First-principles data

formula; space group; system; functional; remark; result
the gas-phase ligand exchange YCl3 + SiH3N(CH3)2 → Y(N(CH3)2)Cl2 + SiH3Cl; -; -; collision-limit rate theory on PW6B95-D3(BJ)//ωB97X-D3(BJ); "not checked against measurements; no saddle was found, and the real rate may be far lower; the pair may be trapped as a complex"; "log10 of an upper bound on the high-pressure-limit rate coefficient in cm³ molecule⁻¹ s⁻¹ at 100 °C -18.9; log10 of an upper bound on the high-pressure-limit rate coefficient in cm³ molecule⁻¹ s⁻¹ at 200 °C -17.0; log10 of an upper bound on the high-pressure-limit rate coefficient in cm³ molecule⁻¹ s⁻¹ at 300 °C -15.7; log10 of an upper bound on the high-pressure-limit rate coefficient in cm³ molecule⁻¹ s⁻¹ at 400 °C -14.8"
zinc-blende GaP; F-43m; hafnium on the gallium site (Hf_Ga), charge -1, spin 1, about C3v symmetry, nucleus: Hf with 4 P at 2.48 to 2.49 Å, part of the defect and with the most spin; r²SCAN on HSE06 geometries; "hardly checked against measurements for such a metal; the orbital term is left out, and may be large; the isotropic part lacks core polarization"; "isotropic component of the ¹⁷⁷Hf hyperfine tensor 5.74 MHz; ¹⁷⁷Hf dipolar HFC A_dip (A∥ = A_iso + 2A_dip) -0.62 MHz"
amorphous ternary oxide containing indium and gallium in a mole ratio of 1 to 2; -; O atom (bonded to 2 In and 1 Ga at 1.84 to 2.18 Å), defect-free, quenched sample 8; HSE06 on r²SCAN geometries; "such values missed their lab check; a learned potential made the glass"; ¹⁷O C_Q 6.07 MHz
rhombohedral LaAlO3; R-3c; Ca on La's site next to Ca on La's site, in its lowest form at each charge; HSEsol; "rough, as the host's stress is far from linear; not checked against measurements"; "V_rel (q = 0) -0.4 Å^3; formation energy sensitivity to equibiaxial tensile strain in the (001) plane for the defect with charge 0, ∂E_form/∂ε 66 meV/%; strain sensitivity of the defect formation energy under [100] uniaxial tensile stress, signed minimum over orientations (q = 0) -51 meV/%; rate of change of the formation energy with uniaxial-stress tensile strain along [100], q = 0, highest value over orientations 90 meV/%"
HfCpNCl adsorbed on Hf/N-terminated HfN(100); -; -; r²SCAN+rVV10//rev-vdW-DF2; the same calculation in rev-vdW-DF2 missed its lab check; formation energy relative to Hf(s), CH4(g), HCl(g), NH3(g) and H2(g) 1.14 eV
N DB with two Ga back bonds and one Al back bond near the Si3N4/Al0.25Ga0.75N interfaces on the polar faces; -; 0.9 Å into the Al0.25Ga0.75N from interface 2, the N face, (000-1), of Al0.25Ga0.75N against Si3N4, total charge +1, reaction: N-H + H on an anion → bare N + H2; HSE06; "one path at one site in one model; a lower spin state wasn't relaxed; not checked against measurements"; forward reaction barrier 5.95 eV
AlN (wurtzite), Ca content 16.7% and Ge content 16.7% of cation sites; -; stress-free, one quasi-random Al32Ca8Ge8N48 cell, uniform polarization reversal through the layered hexagonal structure; r²SCAN+rVV10; "this method missed its lab check; real films switch at far lower fields"; "intrinsic Ec from the steepest slope of the path (forward) 36.4 MV/cm; Ec,int from the path's maximum slope, backward direction 35.3 MV/cm"
the aqueous cleavage of the Si-O bond of Si(CH3)(OH)2-OSiH3 (a cluster model of a low-k organosilicate) by H3PO4; -; 6 further explicit waters, etchant at 1 mol/L, associative path; LC-ωPBE-D3(BJ)/SMD//B3LYP-D4; "this method missed its lab check; a structure keeps a stray imaginary mode"; free energy ΔG of the reaction intermediate referenced to infinitely separated reactants (adduct, 25 °C) 68.0 kJ mol⁻¹
Ag substituting for Al at the Σ3 (111)[1-10] symmetric tilt grain boundary in CsCl-type NiAl; -; one solute atom per 0.57 nm²; PBEsol; not checked against measurements; E_seg at the most stable segregation site, relative to a substitutional site in bulk NiAl (negative if bound) -0.33 eV
ZnInGaO4; R3m; niobium on the indium site (Nb_In), ordered model, charge +2; PBEsol (partly with r²SCAN force constants) + T-matrix; "not checked against measurements; the defect's scattering is probably a little low; a charged defect's resonance can depend on the cell's size; the change in the bonds probably reaches beyond the atoms calculated; the real, disordered material conducts heat much less well"; minimum resonant phonon-scattering frequency, sharp or broad, from the phase shifts δ(ω) 1.9 THz
α-cristobalite SiO2 (101) with a trimethylsiloxy grafting density of 2.4 nm⁻² and a surface OH density of 2.4 nm⁻²; -; "Si atom (in SiH2; bonded to 2 H, and to C and Si of the surface) of reacted SiH2 (turned into CH5Si (with CH3 from the slab, on Si)), coverage 0.61 per nm²"; PBEsol ΔSCF on r²SCAN+rVV10 geometries; "not checked against measurements; one of several forms of this termination; other products may be lower"; Si 2p3/2 CLS relative to Si coordinated to 2 H in an isolated SiH2 molecule -3.66 eV
hydroxylated hexagonal La2O3(0001) with a surface OH concentration of 10.0 × 10¹⁴ cm⁻²; -; O atom (bonded to Mo, and to La of the surface) of intact adsorbed MoO2Cl2, coverage 0.83 per nm²; HSE06 ΔSCF on r²SCAN+rVV10 geometries; "not checked against measurements; one of several forms of this termination; the surface is metastable, as it has a lower form; partly dissociated, with a bond stretched by over 18%; a bond of the surface opens; a little less sure, as it converged slowly"; O 1s core-electron binding energy shift (ΔCEBE) relative to O bound to Mo in an isolated MoO2Cl2 molecule -4.21 eV
wurtzite ZnO; -; sulfur on the oxygen site next to a zinc-site vacancy (S_O–V_Zn), charge -1, spin 1/2, about Cs symmetry, nucleus: O with 3 Zn at 1.89 to 1.90 Å, 3.01 Å from the atom with the most spin, mean of 2 alike; r²SCAN on HSE06 geometries; this charge is never the stable one; "nuclear quadrupole coupling constant of ¹⁷O 2.54 MHz; net spin within the atom's Voronoi cell 0.107 electrons"
initially adsorbate-free p(2×2) asymmetric-dimer Si(100) slab with Cl added at an areal density of 10.2 nm⁻²; -; one impact of a neutral 35 eV Ar atom, incident along the normal, on a line that passes 1.55 Å from Cl 0.7 Å below the top and 1.81 Å from Cl 1.9 Å below the top, slab at 0 K; r2SCAN; "not checked against measurements; a longer run might end differently; one trajectory, not a mean"; net energy change of the relaxed slab plus any departed species at rest, relative to the pristine slab and the free projectile 4.11 eV
amorphous oxide with a metal composition of In:Ga:Zn = 1:3:2; -; O atom (bonded to 2 Ga and 2 Zn at 1.84 to 2.16 Å), defect-free, quenched sample 6; HSE06 on r²SCAN geometries; "such values missed their lab check; a learned potential made the glass"; ¹⁷O C_Q -2.90 MHz
bare Co(0001); -; "surface Co atom (bonded to 9 Co, and to Al of the adsorbate; level with the adsorbate-free surface's top heavy atom; one of 3 alike) beside reacted AlHMe2 (split into CH3Al (on Co), H (on Co) and CH3 (on Co)), coverage 1.19 per nm²"; PBEsol ΔSCF on r²SCAN+rVV10 geometries; "its lab check passed, but had no case like this; its calibration, in a metal, may not carry over; other products may be lower; about the mean of a spin-split line"; Co 2p3/2 core-level binding energy (CLBE, Fermi-level reference, aligned to one measured peak) 778.22 eV